Simulation summary

* rocksalt LuTe [Fm3̄m]: r²SCAN G-modulus 21 GPa, Young's modulus E 59 GPa
* orthorhombic Os₃Ir₂Be₃B [Amm2]: r²SCAN G-modulus 164 GPa, Young's modulus E 417 GPa
* orthorhombic CsP [P2₁2₁2₁]: r2SCAN+rVV10 G-modulus 8 GPa, Young's modulus E 21 GPa
* V₂CP MAX phase, no spin: r²SCAN G-modulus 164 GPa, Young's modulus E 400 GPa